Simulation summary

## PdTe2 (Pa-3)
DFT-r2SCAN results
center of gravity of the occupied Pd d-projected DOS: -3.60 eV